DFT results

## AgCdHgAlTe4 (space group I-4)
DFT (LDA) results
mixing energy relative to AgHg2AlTe4 and AgCd2AlTe4 in the I-42m structure: 0.669 meV atom⁻¹
shear modulus (VRH average): 15.62 GPa
Young's modulus (Voigt–Reuss–Hill average): 42.62 GPa
max. Γ phonon freq. (computed cell): 306.0 cm⁻¹
VRH Poisson's ratio: 0.364
polycrystalline longitudinal sound velocity: 3.402 km/s